C₁₄H₁₆CuN₈O₁₀ (P1̄) / r2SCAN+rVV10 / Cu local moment: 0.67 μB
Sc2Co2Sn (Cmmm) / r2SCAN / Sc local moment: -0.20 μB / Co local moment: 1.34 μB
FePt₄CuGa₂ (P4/mmm) / r2SCAN / Fe local moment: 3.29 μB / Pt local moment: 0.09 μB
Sr6YCr(BO3)6 (R-3) / r2SCAN+U / Cr local moment: 2.45 μB
MnCrAsO6 (P42nm) / r2SCAN+U / Mn local moment: 2.50 μB / Cr local moment: -2.34 μB
BaZnMnF₆ (P312) / r2SCAN+U / Mn local moment: 4.26 μB
Ba8Mg2In (C2/m) / r2SCAN / Mg local moment: 0.10 μB / In local moment: -0.20 μB
Na₂PuF₈ (I4/mmm) / r2SCAN / Pu local moment: 1.99 μB / F local moment: -0.03 μB